formula; symmetry; case; theory; remark; result
Ca2SiS4; Fddd; (001) surface, 11.2 Å film; DFT (r2SCAN); -; theoretical band-gap energy 3.1 eV
Ho2SbO2; I4/mmm, #139; (100) surface plane, 3.8-Å-thick slab; DFT (PBEsol); -; work function φ 4.9 eV
Hf2TiO6; P4_2/mnm, #136; (001) surface plane, 9.4-Å-thick slab; DFT (PBEsol); -; ionization potential (IP) 5.3 eV
Rb2AgRhCl6; Fm-3m, #225; (110) surface plane, 7.0-Å-thick slab; vdW-DF; -; electron affinity (EA) 5.1 eV
NaNiO6I; P312, #149; neutral interstitial I, relative to the pure elements, supercell of 27 atoms; DFT (PBEsol); -; energy of formation 2.4 eV
SrCaNI; P-6m2, #187; neutral missing Sr atom, relative to the pure elements, supercell of 32 atoms; DFT (PBEsol); -; energy of formation 4.8 eV
ordered Ga0.5Al0.5Bi; I-42d, #122; (110) surface plane, 9.0-Å-thick slab; DFT-LDA; -; ionization potential (IP) 4.2 eV
Hf2Ta3Nb2C7; R-3m; Mn substituting for Nb, 16.7% Mn; PBEsol+DMFT; -; "largest lasting magnetic moment of any d shell in the paramagnetic regime 2.247 μ_B; highest instantaneous on-site magnetic moment of the d electrons 2.741 μ_B"
Mg3La4; P2/m; neutral La-on-Mg antisite, 28-atom cell; DFT (PBEsol); -; density of states within about 0.4 eV of the Fermi energy 1.367 states/eV per atom
Ba2ZrTiO6; P4mm, #99; Nb atom occupying a Zr lattice site, 1 of 4 replaced; DFT (r2SCAN); -; "lattice parameter along the a axis 5.762 Å; unit cell dimension c 4.153 Å; mean distance between the dopant and its 6 nearest neighbours 2.020 Å; relative change in volume per atom -1.189 %"
NiCu5; P-3m1; (11-20) surface, 5.0 Å film; hybrid DFT (HSE06); doubtful: it includes the strain energy of another functional's geometry; E_surf 1.6 J m-2
chalcopyrite CuGaS2; I-42d; Ti substituting for Ga, 25% Ti; PBEsol+DMFT; -; "largest lasting magnetic moment of any d shell in the paramagnetic regime 0.978 μ_B; highest instantaneous on-site magnetic moment of the d electrons 1.571 μ_B"
BaSrGeO4; P21/m; La substituting for Ba, 25% La; hybrid DFT (HSE06); doubtful: the cells may differ in a second way, such as a distortion that only some of them made, so their differences needn't come from the stated change; theoretical maximum bandgap in the neighbourhood of the Fermi energy 5.033 eV
Rb2NaCuF6; Fm-3m; Zn substituting for Cu, 1 in 4; DFT (PBEsol); -; largest atomic spin magnetic moment 1.035 μ_B
SrPt3Si2; P6_3/mmc, #194; -; DFT (PBEsol); -; B0 118 GPa
Zr4Pd4Cu4Ga2AlIn; I-42m, #121; -; DFT (PBEsol); -; E_f -0.6 eV/atom